C8H15F3N4O4 (space group P21) by r2SCAN+rVV10 => nearest-neighbour bond length d(H–N) 1.01 Å, nearest-neighbour bond length d(C–H) 1.09 Å, nearest-neighbour bond length d(C–O) 1.25 Å, nearest-neighbour bond length d(C–N) 1.33 Å, nearest-neighbour bond length d(C–F) 1.34 Å
HfSn2 (space group Fddd) by r²SCAN => nearest-neighbour bond length d(Hf–Sn) 2.95 Å
AuInCl4 (space group I-4) by r2SCAN+rVV10 => nearest-neighbour bond length d(In–Cl) 2.39 Å, nearest-neighbour bond length d(Au–Cl) 2.55 Å
Pd2Au5In4 (space group P2/m) by r²SCAN => nearest-neighbour bond length d(Pd–In) 2.72 Å, NN Au–Au separation 2.75 Å, nearest-neighbour bond length d(Pd–Au) 2.78 Å
CePu3Br8 (space group C2/m) by r2SCAN+rVV10 => nearest-neighbour bond length d(Pu–Br) 2.96 Å, nearest-neighbour bond length d(Ce–Br) 3.00 Å
Na8CmSi6O18 (space group R-3m) by r²SCAN => nearest-neighbour bond length d(Si–O) 1.58 Å, minimum Cm–O interatomic distance 2.22 Å, nearest-neighbour bond length d(Na–O) 2.28 Å
YTa2CrC4 (space group Cmcm) by r²SCAN => nearest-neighbour bond length d(Cr–C) 1.83 Å, nearest-neighbour bond length d(Ta–C) 2.09 Å, nearest-neighbour bond length d(Y–C) 2.49 Å
CsSeS (space group P-1) by r2SCAN+rVV10 => nearest-neighbour bond length d(Se–S) 2.19 Å, nearest-neighbour bond length d(Cs–S) 3.50 Å
Y2Al3Sn (space group Pmm2) by r²SCAN => NN Al–Al separation 2.49 Å, nearest-neighbour bond length d(Al–Sn) 2.61 Å, nearest-neighbour bond length d(Y–Al) 3.17 Å
Rb2Li2HfSe4 (space group C2/m) by r2SCAN+rVV10 => nearest-neighbour bond length d(Li–Se) 2.46 Å, nearest-neighbour bond length d(Hf–Se) 2.68 Å, nearest-neighbour bond length d(Rb–Se) 3.44 Å
Ti2ZnGa3 (space group Cmmm) by r²SCAN => NN Ga–Ga separation 2.66 Å, nearest-neighbour bond length d(Ti–Ga) 2.69 Å, nearest-neighbour bond length d(Zn–Ga) 2.74 Å
La4Ni2In5 (space group P2/m) by r²SCAN => NN Ni–Ni separation 2.70 Å, nearest-neighbour bond length d(La–Ni) 2.93 Å, NN In–In separation 2.99 Å, nearest-neighbour bond length d(Ni–In) 2.99 Å
RbFe(HPO3)2 (space group P63mc) by r2SCAN+U => nearest-neighbour bond length d(H–P) 1.39 Å, nearest-neighbour bond length d(P–O) 1.52 Å, nearest-neighbour bond length d(Fe–O) 2.01 Å, nearest-neighbour bond length d(Rb–O) 3.04 Å
C10H12La2O16 (space group P21/c) by r2SCAN+rVV10 => nearest-neighbour bond length d(H–O) 0.97 Å, nearest-neighbour bond length d(H–C) 1.09 Å, nearest-neighbour bond length d(C–O) 1.25 Å, nearest-neighbour bond length d(La–O) 2.50 Å
TiV6Sn6 (space group P6/mmm) by r²SCAN => NN V–V separation 2.70 Å, nearest-neighbour bond length d(V–Sn) 2.75 Å, nearest-neighbour bond length d(Ti–Sn) 2.82 Å
Ba2Sr5B4S13 (space group C2/c) by r²SCAN => nearest-neighbour bond length d(B–S) 1.81 Å, nearest-neighbour bond length d(Sr–S) 2.97 Å, nearest-neighbour bond length d(Ba–S) 3.05 Å
α-thorium tetrachloride by r2SCAN+rVV10 => nearest-neighbour bond length d(Th–Cl) 2.77 Å
Ag5BiO5 (space group C2/m) by r²SCAN => nearest-neighbour bond length d(Bi–O) 2.10 Å, nearest-neighbour bond length d(Ag–O) 2.15 Å
CsSn2VF8 (space group P-1) by r2SCAN+U => nearest-neighbour bond length d(V–F) 1.92 Å, nearest-neighbour bond length d(Sn–F) 2.03 Å, nearest-neighbour bond length d(Cs–F) 2.90 Å
Pd5AgSi (space group P4/mmm) by r²SCAN => nearest-neighbour bond length d(Pd–Si) 2.42 Å, nearest-neighbour bond length d(Pd–Ag) 2.79 Å
Mn2CoNi9 (space group P4/mmm) by r²SCAN => nearest-neighbour bond length d(Co–Ni) 2.45 Å, NN Ni–Ni separation 2.45 Å, nearest-neighbour bond length d(Mn–Ni) 2.50 Å
Sc6P2S3 (space group C2/m) by r²SCAN => nearest-neighbour bond length d(Sc–S) 2.55 Å, nearest-neighbour bond length d(Sc–P) 2.57 Å
Rb2LiPbF6 (space group R-3m) by r²SCAN => nearest-neighbour bond length d(Li–F) 1.78 Å, nearest-neighbour bond length d(Pb–F) 2.07 Å, nearest-neighbour bond length d(Rb–F) 2.88 Å
C12H13CdNO6S2 (space group P21) by r2SCAN+rVV10 => nearest-neighbour bond length d(Cd–O) 2.23 Å
AcFePdH6 (space group P-6m2) by r²SCAN => nearest-neighbour bond length d(Fe–H) 1.67 Å, nearest-neighbour bond length d(Pd–H) 1.84 Å, nearest-neighbour bond length d(Ac–H) 2.65 Å
SrAu2Si2 (space group I4/mmm) by r²SCAN => NN Si–Si separation 2.37 Å, nearest-neighbour bond length d(Au–Si) 2.59 Å, nearest-neighbour bond length d(Sr–Si) 3.35 Å
SrRhPtGe2 (space group I-4m2) by r²SCAN => nearest-neighbour bond length d(Pt–Ge) 2.49 Å, nearest-neighbour bond length d(Rh–Ge) 2.49 Å, nearest-neighbour bond length d(Sr–Ge) 3.29 Å
C7H12Cl3NO4S (space group P-1) by r2SCAN+rVV10 => nearest-neighbour bond length d(H–O) 1.02 Å, nearest-neighbour bond length d(H–N) 1.03 Å, nearest-neighbour bond length d(C–H) 1.09 Å, nearest-neighbour bond length d(C–O) 1.22 Å, NN C–C separation 1.52 Å, nearest-neighbour bond length d(C–Cl) 1.77 Å
RbCaBrCl2 (space group P4mm) by r2SCAN+rVV10 => nearest-neighbour bond length d(Ca–Cl) 2.67 Å, nearest-neighbour bond length d(Ca–Br) 2.82 Å, nearest-neighbour bond length d(Rb–Cl) 3.58 Å
Mn3Ni9Ga3Al (space group Pm-3m) by r²SCAN => NN Ni–Ni separation 2.45 Å, nearest-neighbour bond length d(Ni–Ga) 2.47 Å, nearest-neighbour bond length d(Mn–Ni) 2.49 Å, nearest-neighbour bond length d(Ni–Al) 2.52 Å
EuPdPb2 (space group Cmcm) by r²SCAN => nearest-neighbour bond length d(Pd–Pb) 2.87 Å, nearest-neighbour bond length d(Eu–Pd) 3.17 Å
Mn3Ge (space group Pm-3n) by r²SCAN => NN Mn–Mn separation 2.41 Å, nearest-neighbour bond length d(Mn–Ge) 2.70 Å